| Formula | Space group | Functional | Formation energy [eV/atom] |
|---|---|---|---|
| tetragonal PdTa | P4/mmm | SevenNet-l3i5 (machine-learned potential) | -0.26 |